Compound; Symmetry; Case; Method; Remark; Result
rhombohedral InGaAl₂Sb₄; R3m; -; PET-MAD-S 1.6 (machine-learned potential); -; volume 30.7 Å^3/atom
rhombohedral InSbTe₃; R3m; two-dimensional crystal, 2-layer slab; optB88-vdW; doubtful; ionization potential (IP) 4.71 eV
monoclinic In₃Se₂S; Cm; two-dimensional crystal, layer count 1; LDA; -; ionization potential (IP) 6.12 eV
fluorite-type SrCl₂; -; neutral missing Sr atom (v_{Sr}), Sr-rich case, periodic cell with 24 atoms; PBE+D3; -; defect formation enthalpy ΔHf 10.40 eV